DFT results

## ZrSe3, sheet
DFT-PBE results
ionization energy: 5.31 eV

## trigonal Cu3LiNa2Cl6 (P31m, trigonal)
DFT-PBE results
remark: doubtful
mean electronic relative permittivity: 3.352

## orthorhombic MnNa2Cl4 (Pbam, orthorhombic), (010) surface plane, 11.8 Å film
DFT-PBEsol results
largest spin moment on one atom: 4.260 μB

## trigonal BaSi2 (P-3m1), (11-20) surface, 4.0 Å film
DFT-PBEsol results
density of states within about 0.2 eV of the Fermi level: 0.469 states/eV per atom

## rutile-type tungsten dioxide, (100) surface plane, 7.5 Å film
DFT-PBEsol results
work function: 5.89 eV
experiment: WO2 (P21/c): work function 4.95 eV

## SnSi4C3Ge2 (Cm), P substituting for Ge (site 2 of 2), 1 in 6
DFT-PBE results
lattice constant a: 6.040 Å
lattice constant b: 3.487 Å
lattice constant c: 14.90 Å
mean distance from the doped site to its 4 nearest neighbours: 2.266 Å
change in volume per atom: -1.072 %

## tetragonal Hg2NaSI (P4/mmm, tetragonal)
DFT-r2SCAN results
volume: 30.7 Å³ per atom

## carbon (C), N_C center in a sheet, under +1.5% of biaxial strain in its plane, 12.5% N
RPBE results
remark: doubtful
net spin moment of the cell: 0.151 μB
largest spin moment on one atom: 0.050 μB

## BiOBr (Pnma)
DFT-PBEsol results
static dielectric constant: 24.7

## GeSi3O8 (Cmmm)
DFT-PBEsol results
lattice constant a: 5.988 Å
lattice constant b: 6.035 Å
lattice constant c: 5.466 Å

## cubic strontium fluoride, Ca_Sr center, 1 in 8
DFT-PBEsol results
substitution energy: 0.15 eV

## orthorhombic MoTi3CN3 (Amm2, orthorhombic), W_Mo center, 1 in 4
DFT-PBEsol results
density of states within about 0.4 eV of the Fermi level: 0.358 states/eV per atom

## Ni (Fm-3m), Pd substituting for Ni, 1 in 27
RPBE results
remark: doubtful: it includes the strain energy of another functional's geometry
substitution energy: 0.20 eV

## cubic Zn4S3O (P-43m, cubic), H_i[0] center, 32-atom cell, from the pure elements
DFT-PBE results
formation energy: 0.83 eV

## monoclinic Al3Ga2As3Sb2 (Cm, monoclinic), Vac_Sb[0] center (next to 4 Al), 30-atom cell
DFT-r2SCAN results
remark: doubtful: the moment doesn't fit the electron count, so bands are partly filled on this k-mesh
net spin moment of the cell: 0.546 μB
largest spin moment on one atom: 0.058 μB

## MoW3O12 (Im-3m)
DFT-PBE results
computed band gap: 0.42 eV